DFT results

1. Ta4NbW4 (I4/mmm): r2SCAN imaginary dielectric function ε<sub>2</sub> (interband only) at 0.5 eV 83, imaginary dielectric function ε<sub>2</sub> (interband only) at 0.75 eV 30, imaginary dielectric function ε<sub>2</sub> (interband only) at 1 eV 23, imaginary dielectric function ε<sub>2</sub> (interband only) at 1.25 eV 21, imaginary dielectric function ε<sub>2</sub> (interband only) at 1.5 eV 19, imaginary dielectric function ε<sub>2</sub> (interband only) at 2 eV 19
2. AgY<sub>2</sub>Si<sub>3</sub> (#69): r2SCAN σ<sub>abs</sub>/V for a small spherical nanoparticle in water at λ = 400–700 nm 14 μm²/μm³, σ<sub>abs</sub>/V for a small spherical nanoparticle in water at λ = 700–1350 nm 5.0 μm²/μm³
3. Ag<sub>3</sub>LiCs<sub>2</sub>F<sub>12</sub> (#148): r2SCAN shifted to the HSE06 gap long-wavelength limit of the optical refractive index n<sub>∞</sub> 1.69, ε<sub>∞</sub> 2.84, RI at 589 nm 1.73, long-wavelength birefringence 0.140, Δn(589 nm) 0.158, V<sub>d</sub> 20
4. AgCu<sub>5</sub>Sc<sub>6</sub> (#65): r2SCAN σ<sub>abs</sub>/V for a small spherical nanoparticle in water at λ = 400–700 nm 27 μm²/μm³, σ<sub>abs</sub>/V for a small spherical nanoparticle in water at λ = 700–1350 nm 9.3 μm²/μm³